At the DFT (r2SCAN) level, WMnIr6 (P4/mmm) shows a mean Bader charge (W) of 1.39 e, a mean Bader charge (Mn) of 1.04 e and a mean Bader charge (Ir) of -0.41 e.